First-principles data

Ta₃N₅ (tantalum(V) nitride) (space group Imm2) (biaxially strained by -3% in the (001) plane) was studied in GLLB-SC, where its electron effective mass m* equals 1.11 m0.

Y₂InAl₂N₅ (space group R3m) was studied in PBE, where its electron effective mass m* equals 0.37 m0.